* MgPbO2 [P4mm]: LAK (remark: doubtful: it includes the strain energy of another functional's geometry) E_form -1.95 eV atom⁻¹
* C2 Si1 Zr1 [No. 156]: DFT-PBE E_form -0.07 eV atom⁻¹
* O4 Ti1 V1 [No. 119]: DFT-PBE E_form -2.68 eV atom⁻¹
* Al1 Ge1 Li1 [No. 216]: DFT (LDA) E_form -0.34 eV atom⁻¹